DFT results

* layered perovskite Sr2VO4: DFT (r2SCAN) magnetic moment 0.14 μB per atom
* L10 PdPt (110) surface, 13.6 Å thick layer: rev-vdW-DF2 (remark: doubtful: it includes the strain energy of another functional's geometry) surface energy 2.09 J/m²
* Ga2Ge2O7 [C2/c]: DFT-LDA (remark: doubtful: it includes the strain energy of another functional's geometry) formation energy -1.92 eV per atom
* MgZnSe2 [R3m], Ag substituting for Zn, 1 in 7: PBE+D3(BJ) (remark: doubtful) net spin moment of the cell 0.403 μB, largest spin moment on one atom 0.069 μB
* SiGeN2O [P21]: DFT (PBE) (remark: doubtful: it includes the strain energy of another functional's geometry) formation energy -1.04 eV per atom
* Na4SnS4 (001) surface [P-42_1c], 14.0 Å thick layer: HSE06@PBE electron affinity 3.64 eV
* Mg6Se2STe3 [P-62m]: DFT (PBE) volume 23.3 Å³ per atom
* YSc2AlN4 [Cm]: DFT (r2SCAN) volume 11.6 Å³ per atom
* TiTa2N3 [I4/mmm]: DFT (r2SCAN) density of states within about 0.2 eV of the Fermi level 0.412 states/eV per atom
* TiBiAlRuO6 [R3]: optB88-vdW (remark: doubtful: it includes the strain energy of another functional's geometry) formation energy -2.24 eV per atom
* K2MgMnF6 [C2/m]: DFT (r2SCAN) theoretical band gap 3.53 eV
* LiCuS (11-20) surface [P6_3/mmc], 3.9 Å thick layer: SevenNet-0 (machine-learned potential) surface energy 0.34 J/m²
* Zr3CN2 [Immm]: DFT (PBE) formation energy -1.53 eV per atom
* Ni3PdGeSi3 [Pm]: PET-OMat-S (machine-learned potential) shear modulus (Hill average) 55.24 GPa, Young's modulus (Hill average) 147.4 GPa, highest zone-centre vibration of the computed cell 379.8 cm⁻¹, energy of mixing from Ni4GeSi3 and Pd4GeSi3 in the Pm structure 22.26 meV/atom
* L12 ScIn3, neutral In-on-Sc antisite defect, supercell size: 32 atoms, chemical potential limit: Sc-rich: PET-MAD-S 1.6 (machine-learned potential) formation energy 2.79 eV
* post-perovskite CaIrO3: hybrid DFT (HSE06) largest spin moment on one atom 0.490 μB